single-layer Ga$_2$S$_3$ with an α-In$_2$Se$_3$-type structure, at +2% biaxial strain, in a form with sixfold metals and the middle anion centred (AbCaB), on the polar form's lattice
functional: DFT (LDA)
remark: not checked against measurements
total energy referenced to the polar state: 413.52 meV per 5-atom cell

α-In$_2$Se$_3$ monolayer, in a form with sixfold metals and the middle anion moved towards a lower metal, on its own relaxed lattice
functional: r²SCAN+rVV10
remark: not checked against measurements
total energy referenced to the polar state: -10.18 meV per 5-atom cell

an α-In2Se3-type monolayer of In2S3, in a form with sixfold metals and the middle anion moved along a lattice vector, on the polar form's lattice
functional: r²SCAN+rVV10
remark: not checked against measurements
total energy referenced to the polar state: -25.47 meV per 5-atom cell

an α-In2Se3-type monolayer of Ga2Se3, at +2% biaxial strain, in a form with sixfold metals and the middle anion centred (AbCaB), on the polar form's lattice
functional: DFT (LDA)
remark: not checked against measurements
total energy referenced to the polar state: 426.24 meV per 5-atom cell